First-principles data

When the rubidium barium antimonide RbBaSb (space group P6_3/mmc, #194) is calculated with GGA-PBEsol, the volume is 39.6 Å³/atom.